compound & symmetry & case & theory & remark & result \\
\hline
In2MnZr2S6 & C2/m & - & HSE06 hybrid DFT & - & maximum local spin moment 4.415 Bohr magnetons \\
CaTaNbIr$_3$ & I4/mmm & - & DFT (PBEsol) & - & E$_f$ -0.40 eV per atom \\
HfTi2Si3 & C2/c & - & DFT (PBEsol) & - & lowest Γ-point phonon frequency excluding acoustic modes (imaginary reported as negative) 120.3 cm^-1 \\
rhombohedral Bi & - & +1.5% [11$\bar{2}$0] uniaxial strain & DFT (PBEsol) & doubtful: the k-mesh, or the interpolation on it, may be too coarse & density of states within about 0.2 eV of the Fermi energy 0.112 states/eV per atom \\
Na$_2$MgZrSeS$_3$ & C2/m & ordered C2/m structure with 44% unlike-atom pairs & r2SCAN meta-GGA & - & average volume per atom 20.8 Å³/atom \\
Cu$_3$Ni$_3$Sn$_2$ & Pm & (010)-plane biaxial strain: +2.4% & DFT (PBEsol) & - & density of states within about 0.2 eV of the Fermi energy 0.511 states/eV per atom; total energy per atom referenced to zero strain 10.27 meV atom⁻¹; ⟨σ$_∥$⟩ (tension positive) 5.073 GPa \\
Ti4GaSiC2 & P-6m2 & - & DFT (PBEsol) & - & density of states within about 0.2 eV of the Fermi energy 0.353 states/eV per atom \\
Ti2VMoTe8 & Pmm2 & - & r²SCAN+rVV10 & - & average volume per atom 26.9 Å³/atom \\
MgPbSn$_2$Se$_4$ & P2/m & +1.8% shear, axes [100] and [010] & r2SCAN meta-GGA & - & total energy per atom referenced to zero strain 0.744 meV atom⁻¹; σ$_{shear}$ 0.505 GPa \\
Cd$_3$MgO$_4$ & Cmmm & - & r2SCAN meta-GGA & - & average volume per atom 12.3 Å³/atom \\
Ti$_4$Ru$_6$Bi$_2$SbAs & Cm & (001)-plane biaxial strain: -1% & r2SCAN meta-GGA & - & maximum distance from Sb to its first-shell neighbors 3.113 angstrom; strain perpendicular to the (001) plane 0.909 % \\
Hg$_2$AgSb & Amm2 & - & PET-MAD-S 1.6 (machine-learned potential) & doubtful & average volume per atom 28.9 Å³/atom \\